First-principles data

[PBEsol ΔSCF on r2SCAN+rVV10 geometries] Al2O3(0001) (α phase, clean surface), surface Al atom (bonded to 3 O, and to N of the adsorbate; 0.5 Å above the adsorbate-free surface's top heavy atom) beside reacted Ta(NMe2)5 (split into C8H24N4Ta (on Al and O) and C2H6N (on Al)), coverage 0.73 per nm² (remark: its lab check passed, but had no case like this; other products may be lower): core-level Al 2p3/2 binding-energy shift (relative to the substrate's own line) = -1.22 eV
[r2SCAN ΔSCF on r2SCAN+rVV10 geometries] bare (110) face of RuAl, surface Al atom (bonded to 6 Ru and 4 Al, and to Ru of the adsorbate; level with the adsorbate-free surface's top heavy atom; one of 2 alike) beside reacted Ru(EtCp)2 (split into C14H17Ru (on Al and Ru) and H (on Ru)), coverage 1.00 per nm² (remark: its lab check passed, but had no case like this; other products may be lower): core-level Al 2p3/2 binding-energy shift (relative to the substrate's own line) = 0.45 eV, initial-state part of the Al 2p3/2 shift (relative to the substrate's own line) = 0.53 eV, final-state (screening) part of the Al 2p3/2 shift (relative to the substrate's own line) = -0.08 eV
[RPBE ΔSCF on r2SCAN+rVV10 geometries] bare (110) face of NiAl, Al atom (bonded to H and N, and to 2 Ni of the surface) of intact adsorbed AlH3(NMe3), coverage 1.08 per nm² (remark: not checked against measurements): core-level Al 2p3/2 binding-energy shift (relative to Al bonded to 3 H and N in gaseous AlH3(NMe3), after adding the adsorbate-free surface's work function) = -0.57 eV
[r2SCAN ΔSCF on r2SCAN+rVV10 geometries] silanol-terminated SiO2 (α-cristobalite, (101) face) with 4.9 single ≡Si–OH sites per nm², Al atom (bonded to 2 C and Cl, and to O of the surface) of intact adsorbed AlMe2Cl, coverage 0.61 per nm² (remark: not checked against measurements): core-level Al 2p3/2 binding-energy shift (relative to Al bonded to 2 C and Cl in gaseous AlMe2Cl) = -1.21 eV, initial-state part of the Al 2p3/2 shift (relative to Al bonded to 2 C and Cl in gaseous AlMe2Cl) = -0.42 eV, final-state (screening) part of the Al 2p3/2 shift (relative to Al bonded to 2 C and Cl in gaseous AlMe2Cl) = -0.79 eV